Within rev-vdW-DF2, the band of the antisymmetric Si-H stretch of SiH3 bonded to Si (one mode per cell) at the reacting site after the step Si2H6(g) → Si2H5* + H* (at two bonded surface atoms (bare Ge and bare Ge)) on otherwise H-covered Si(110) (1.3 nm² cell) (remark: the product may have lower forms) is found to have a harmonic normal-mode frequency of 2156 1/cm.
Within DFT-PBEsol, the band of the rock of CH3 bonded to Si (mixed with the Si-O stretch of OH bonded to Si; the highest in wavenumber of 3 such; 4 modes per cell) at the reacting site after the step O-H* + SiMe3(NMe2) → O-SiMe3* + HNMe2 on OH-terminated 4H-SiC(0001) (one OH per surface Si atom) (cell area 1.0 nm²) (remark: an idealized termination; the product may have lower forms) is found to have an intensity-weighted band center in the harmonic approximation of 827 1/cm.
Within r2SCAN+rVV10, the band of the Si-O stretch of OH bonded to Si (mixed with the motion of the slab's own bonds; symmetric Si-O stretch of OH bonded to Si; the lower in wavenumber of 2 such; one mode per cell) at the reacting site after the step O-H* + SiMe3Cl → O-SiMe3* + HCl on amorphous SiO2 with 4.1 OH per nm² (1.5 nm² cell) (remark: such values missed their lab check in r2SCAN+rVV10; one small patch, and a learned potential made the glass; the product may have lower forms) is found to have a harmonic normal-mode frequency of 945 1/cm.
Within rev-vdW-DF2, the band of the umbrella of CH3 bonded to N (3 modes per cell) at the reacting site after the step N-H* + Hf(NEtMe)4 → N-Hf(NEtMe)3* + HNEtMe on β-Si3N4(0001) with 6.0 NH2/nm² and 6.0 NH/nm² (cell area 1.5 nm²) (remark: such values missed their lab check in r2SCAN+rVV10; the product may have lower forms) is found to have an intensity-weighted band center in the harmonic approximation of 1394 1/cm.
Within r2SCAN+rVV10, the band of the symmetric Hf-O stretch of OH bonded to two Hf (mixed with the symmetric Hf-O stretch of O bonded to two Hf; skeletal bend at Hf bonded to two Cl and three O; one mode per cell) at the reacting site before the step (O)2HfCl2* + H2O → (O)2HfCl(OH)* + HCl (earlier: HfCl4 binds at O-H and loses Cl as HCl, then the grafted group loses Cl as HCl to another O-H) on hydroxylated m-HfO2(-111) with 2.3 terminal and 2.3 bridging OH groups per nm² (cell area 1.3 nm²) (remark: such values missed their lab check in r2SCAN+rVV10; less sure, as it couples to atoms that were held) is found to have a harmonic normal-mode frequency of 475 1/cm and a harmonic band position after H → D exchange of 470 1/cm.
Within RPBE at r2SCAN's lattice, the O_N–H_i complex in AlN (charge 0, Cs symmetry, local vibrational mode: the 3rd highest of 3) is found to have a mode frequency (harmonic) of 1258 1/cm.
Within RPBE at r2SCAN's lattice, the H_i–H_i complex in zinc-blende Si0.5Ge0.5 in F-43m (an ordered alloy, charge 0, C2v symmetry, local vibrational mode: the highest of 4, mainly a stretch of H-H) is found to have a harmonic vibrational frequency (64-site supercell, single k-point) of 3759 1/cm.
O_i in bixbyite In2O3 in Ia-3 (charge +2, C1 symmetry, local vibrational mode: the 2nd highest of 2, an asymmetric O-O-O stretch) was studied in DFT-r2SCAN (remark: its lab check passed, but had no case like this), where its mode frequency (harmonic) equals 773 1/cm and its ω_harm (¹⁶O→¹⁸O at defect O) equals 749 1/cm.
gaseous MoHCl2⁻ (quintet, anion of: dichlorohydridomolybdenum) was studied in ωB97X-D3(BJ), where its harmonic vibrational wavenumber (mode 1 of 6, in increasing order) equals 82 1/cm, its harmonic vibrational wavenumber (mode 2 of 6, in increasing order) equals 165 1/cm, its harmonic vibrational wavenumber (mode 3 of 6, in increasing order) equals 285 1/cm, its harmonic vibrational wavenumber (mode 4 of 6, in increasing order) equals 295 1/cm, its harmonic vibrational wavenumber (mode 5 of 6, in increasing order) equals 329 1/cm and its harmonic vibrational wavenumber (mode 6 of 6, in increasing order) equals 1773 1/cm.
Si_Ge in Ge (at the measured lattice, charge 0, Td symmetry, local vibrational mode: the only one, 3-fold degenerate) was studied in DFT-r2SCAN, where its mode frequency (harmonic) equals 383 1/cm, its harmonic vibrational frequency (64-site supercell, single k-point) equals 392 1/cm and its harmonic LVM frequency ω with ³⁰Si instead of ²⁸Si as the defect Si atom equals 373 1/cm.
Within rev-vdW-DF2, the band of the O-H stretch of OH bonded to two Al (the lower in wavenumber of 2 such; one mode per cell) at the reacting site before the step O-H* + MoCl5 → O-MoCl4* + HCl on hydroxylated α-Al2O3(0001) with a bridging OH density of 15.3 nm⁻² (cell area 1.4 nm²) (remark: such values missed their lab check in r2SCAN+rVV10) is found to have a harmonic normal-mode frequency of 3672 1/cm.